{"compound": "NbSSe", "system": "sheet", "method": "DFT-PBEsol", "remark": "doubtful", "WF [eV]": 5.88}
{"compound": "SrPd2As2", "space_group": "I4/mmm", "system": "(100) facet, 4.4 Å thick film", "method": "PBE+rVV10L", "WF [eV]": 3.95}